Computed values

diamond cubic Si (Fd-3m), S on Si's site next to Se on Si's site, charge +2, C3v symmetry / RPBE at r2SCAN's lattice / mean distance from S to 3 Si neighbours (for the defect's S, 64-site cell, one k-point) 2.291 Å